First-principles data

1. sodium and indium co-doped zinc blende ZnO, 4.17 at.% Na and 4.17 at.% In on the cation sublattice, stress-free, one quasi-random Zn44Na2In2O48 cell: HSE06 on r²SCAN+rVV10 geometries (remark: not checked against measurements) energy relative to the wurtzite phase 35.4 meV per formula unit
2. rock salt GaN with Ca on 4.17% of the cation sites and Ge on 4.17% of the cation sites, stress-free, one quasi-random Ga44Ca2Ge2N48 cell: HSE06 on r²SCAN+rVV10 geometries (remark: the same calculation in r2SCAN+rVV10 missed its lab check) energy relative to the wurtzite phase 879.5 meV per formula unit
3. B1-phase ZnO with Li occupying 4.17% and Y occupying 4.17% of cation sites, stress-free, one quasi-random Zn44Li2Y2O48 cell: r²SCAN+rVV10 (remark: this method missed its lab check) energy relative to the wurtzite phase 111.6 meV per formula unit
4. magnesium and silicon co-doped zinc blende Al$_{0.67}$Sc$_{0.33}$N, 2.08 at.% Mg and 2.08 at.% Si on the cation sublattice, stress-free, one quasi-random Al30Sc16SiMgN48 cell: r²SCAN+rVV10 (remark: not checked against measurements) energy relative to the wurtzite phase 103.5 meV per formula unit
5. zinc blende AlN with Sr on 12.5% of the cation sites and Zr on 12.5% of the cation sites, stress-free, one quasi-random Al36Sr6Zr6N48 cell: r²SCAN (remark: not checked against measurements) energy relative to the wurtzite phase 76.2 meV per formula unit
6. layered hexagonal (held flat) AlN with Be on 25% of the cation sites and Sn on 25% of the cation sites, stress-free, one quasi-random Al24Be12Sn12N48 cell: GGA-PBEsol (remark: not checked against measurements) energy relative to the wurtzite phase 280.0 meV per formula unit
7. beryllium and germanium co-doped zinc blende AlN, 4.17 at.% Be and 4.17 at.% Ge on the cation sublattice, stress-free, one quasi-random Al44Be2Ge2N48 cell: HSE06 on r²SCAN+rVV10 geometries (remark: not checked against measurements) energy relative to the wurtzite phase 56.5 meV per formula unit
8. Mg-Hf co-doped h-BN-like Al$_{0.75}$Sc$_{0.25}$N (8.33% Mg, 8.33% Hf of cation sites), constrained to be planar, stress-free, one quasi-random Al28Sc12Hf4Mg4N48 cell: r²SCAN (remark: not checked against measurements) energy relative to the wurtzite phase 57.5 meV per formula unit
9. layered hexagonal (held flat) Al0.67Sc0.33N with C on 4.17% of the anion sites and O on 4.17% of the anion sites, stress-free, one quasi-random Al32Sc16C2N44O2 cell: r²SCAN (remark: not checked against measurements) energy relative to the wurtzite phase 96.4 meV per formula unit
10. cubic rocksalt (B1) ZnO with 25% manganese substitution on the cation sublattice, stress-free, one quasi-random Zn36Mn12O48 cell: LDA (remark: the same calculation in r2SCAN+rVV10 missed its lab check; an electronic state is unsure; a structure has almost no gap, so the k-mesh may be too coarse) energy relative to the wurtzite phase 168.2 meV per formula unit
11. planar-constrained layered-hexagonal ZnO:Se (Se on 4.17% of anion sites), stress-free, Zn48O46Se2 cell: HSE06 on r²SCAN+rVV10 geometries (remark: not checked against measurements) energy relative to the wurtzite phase 165.9 meV per formula unit
12. zinc blende ZnS, stress-free: HSE06 on r²SCAN+rVV10 geometries (remark: not checked against measurements) energy relative to the wurtzite phase -3.2 meV per formula unit
13. zinc blende ZnO with Li on 25% of the cation sites and In on 25% of the cation sites, stress-free, one quasi-random Zn24Li12In12O48 cell: r²SCAN+rVV10 (remark: not checked against measurements) energy relative to the wurtzite phase 40.9 meV per formula unit
14. Mg-Si co-doped h-BN-like Al$_{0.75}$Sc$_{0.25}$N (2.08% Mg, 2.08% Si of cation sites), constrained to be planar, stress-free, one quasi-random Al34Sc12SiMgN48 cell: HSE06 on r²SCAN+rVV10 geometries (remark: not checked against measurements) energy relative to the wurtzite phase 112.4 meV per formula unit
15. Zn-Hf co-doped h-BN-like Al$_{0.75}$Sc$_{0.25}$N (2.08% Zn, 2.08% Hf of cation sites), constrained to be planar, stress-free, one quasi-random Al34Sc12HfZnN48 cell: HSE06 on r²SCAN+rVV10 geometries (remark: not checked against measurements) energy relative to the wurtzite phase 108.1 meV per formula unit
16. layered hexagonal (held flat) AlN with Li on 4.17% of the cation sites and Si on 8.33% of the cation sites, stress-free, one quasi-random Al42Si4Li2N48 cell: r²SCAN (remark: not checked against measurements) energy relative to the wurtzite phase 236.4 meV per formula unit
17. Na-Y co-doped h-BN-like ZnO (4.17% Na, 4.17% Y of cation sites), constrained to be planar, stress-free, one quasi-random Zn44Na2Y2O48 cell: LDA (remark: not checked against measurements) energy relative to the wurtzite phase 97.7 meV per formula unit
18. strontium and hafnium co-doped zinc blende GaN, 12.5 at.% Sr and 12.5 at.% Hf on the cation sublattice, stress-free, one quasi-random Ga36Sr6Hf6N48 cell: HSE06 on r²SCAN+rVV10 geometries (remark: not checked against measurements; sensitive to the k-mesh or electronic state) energy relative to the wurtzite phase 46.2 meV per formula unit
19. B1-phase GaN with Be occupying 8.33% and Sn occupying 8.33% of cation sites, stress-free, one quasi-random Ga40Be4Sn4N48 cell: HSE06 on r²SCAN+rVV10 geometries (remark: the same calculation in r2SCAN+rVV10 missed its lab check) energy relative to the wurtzite phase 857.9 meV per formula unit
20. NaCl-type ZnO with Y on 12.5% of cation sites, compensated by 6.25% cation-site vacancies, stress-free, one quasi-random Zn39Y6O48 cell: GGA-PBEsol (remark: the same calculation in r2SCAN+rVV10 missed its lab check) energy relative to the wurtzite phase 94.8 meV per formula unit
21. halite-structured AlN with a cation-site Mg occupancy of 6.25% and compensating nitrogen vacancies making up 2.08% of the N sublattice, stress-free, one quasi-random Al45Mg3N47 cell: LDA (remark: the same calculation in r2SCAN+rVV10 missed its lab check) energy relative to the wurtzite phase 129.6 meV per formula unit
22. Zn$_{0.67}$Mg$_{0.33}$O constrained to the flat-layered hexagonal structure and containing 8.33% Li on a cation basis plus compensating V_O on 4.17% of the O sublattice, stress-free, one quasi-random Zn28Mg16Li4O46 cell: HSE06 on r²SCAN+rVV10 geometries (remark: not checked against measurements) energy relative to the wurtzite phase 49.7 meV per formula unit
23. zinc blende ZnO with Mn on 16.7% of the cation sites, stress-free, one quasi-random Zn40Mn8O48 cell: GGA-PBEsol (remark: not checked against measurements; a structure has almost no gap, so the k-mesh may be too coarse; an electronic state is unsure) energy relative to the wurtzite phase 10.9 meV per formula unit
24. B1-phase AlN with Mg occupying 25% and Hf occupying 25% of cation sites, stress-free, one quasi-random Al24Mg12Hf12N48 cell: LDA (remark: the same calculation in r2SCAN+rVV10 missed its lab check) energy relative to the wurtzite phase 14.1 meV per formula unit
25. cubic zinc blende ZnO with Se replacing 2.08% of the anions, stress-free, Zn48O47Se cell: LDA (remark: not checked against measurements) energy relative to the wurtzite phase 11.5 meV per formula unit
26. rock salt ZnO with S on 4.17% of the anion sites, stress-free, Zn48O46S2 cell: HSE06 on r²SCAN+rVV10 geometries (remark: the same calculation in r2SCAN+rVV10 missed its lab check) energy relative to the wurtzite phase 303.0 meV per formula unit
27. layered hexagonal (held flat) Al0.75Sc0.25N with Zn on 8.33% of the cation sites and Zr on 8.33% of the cation sites, stress-free, one quasi-random Al28Sc12Zr4Zn4N48 cell: HSE06 on r²SCAN+rVV10 geometries (remark: not checked against measurements) energy relative to the wurtzite phase 75.9 meV per formula unit
28. Ca-Sn co-doped h-BN-like GaN (16.7% Ca, 16.7% Sn of cation sites), constrained to be planar, stress-free, one quasi-random Ga32Ca8Sn8N48 cell: HSE06 on r²SCAN+rVV10 geometries (remark: not checked against measurements) energy relative to the wurtzite phase 330.9 meV per formula unit
29. zinc blende ZnO doped with Ga on 12.5% of cation sites, charge-compensated by cation vacancies on 6.25% of cation sites, stress-free, one quasi-random Zn39Ga6O48 cell: LDA (remark: not checked against measurements) energy relative to the wurtzite phase 23.0 meV per formula unit
30. magnesium and tantalum co-doped zinc blende GaN, 8.33 at.% Mg and 4.17 at.% Ta on the cation sublattice, stress-free, one quasi-random Ga42Mg4Ta2N48 cell: r²SCAN (remark: not checked against measurements) energy relative to the wurtzite phase 53.9 meV per formula unit
31. planar-constrained layered hexagonal phase of AlN with 4.17% of the cations replaced by Si and 4.17% of the anions by C, stress-free, one quasi-random Al46Si2C2N46 cell: GGA-PBEsol (remark: not checked against measurements) energy relative to the wurtzite phase 209.8 meV per formula unit
32. Zn-Mo co-doped h-BN-like AlN (25% Zn, 8.33% Mo of cation sites), constrained to be planar, stress-free, one quasi-random Al32Zn12Mo4N48 cell: HSE06 on r²SCAN+rVV10 geometries (remark: not checked against measurements; an electronic state is unsure; a structure has almost no gap, so the k-mesh may be too coarse; a structure wasn't relaxed in its final electronic state) energy relative to the wurtzite phase 208.5 meV per formula unit